DFT results

When MoNbAs3 (C2/m) is calculated with HISS, the electronic DOS in a window of about ±0.4 eV centered on the Fermi energy is 0.330 states/eV per atom.

We ran mBEEF on neutral V_{Nb} (site 2 of 3) in Zr3Nb3C2N4 (P4mm) (supercell of 48 atoms) and found that its electronic DOS in a window of about ±0.4 eV centered on the Fermi energy is 0.292 states/eV per atom.